First-principles data

The reaction O-H* + Ru(tmm)(CO)3 → O-Ru(CO)3(tmm·H)* (Ru(tmm)(CO)3 = tricarbonyl(trimethylenemethane)ruthenium) at a full inhibitor layer of (dimethylamino)trimethylsilane (bound by SiMe3(NMe2) + H* → SiC3H9* + C2H7N; 2.8 per nm²) on amorphous SiO2 with 4.1 OH per nm² (1.45 nm² cell) was studied in r2SCAN+rVV10 (remark: an unconfirmed saddle; one patch of a glass that a learned potential made; the slab has a lower form), where its atoms-in-molecules (AIM) charge of the reacting O atom at the transition state equals -1.52 e, its atoms-in-molecules (AIM) charge of the reacting H atom at the transition state equals 0.28 e, its atoms-in-molecules (AIM) charge of the reacting Ru atom at the transition state equals 0.98 e and its atoms-in-molecules (AIM) charge of the reacting C atom at the transition state equals -0.18 e.
O trapped at a vacancy of Al in Ti2AlC (space group P63/mmc) was studied in DFT (r2SCAN) (remark: not checked against measurements), where its log10 of the vacancy concentration per host atom required to trap 50% of the O at 100 °C equals -8.3, its log10 of the vacancy concentration per host atom required to trap 50% of the O at 400 °C equals -5.0 and its log10 of the vacancy concentration per host atom required to trap 50% of the O at 800 °C equals -3.5.
Se substituting for Hf in free-standing monolayer 1T-HfSe₂ was studied in hybrid DFT (HSE06) (remark: depends on the cell's size; not checked against measurements), where its formation energy when neutral (from solid Se and hcp Hf) equals 5.59 eV, its formation energy of the neutral defect under Hf-rich conditions equals 7.91 eV and its formation energy of the neutral defect under Se-rich conditions equals 0.94 eV.
an orthorhombic (Pca2_1) ZrO₂(001) ferroelectric capacitor with Pt(111) electrodes at zero bias (tFE = 8 cation layers, Pt (fcc) strained to the FE, abrupt interfaces, single domain, P referenced to Fm-3m fluorite) was studied in r2SCAN+rVV10 (remark: not checked against measurements), where its lower principal epitaxial strain of the electrode on the film (tensile positive) equals -5.3 % and its higher principal epitaxial strain of the electrode on the film (tensile positive) equals 5.0 %.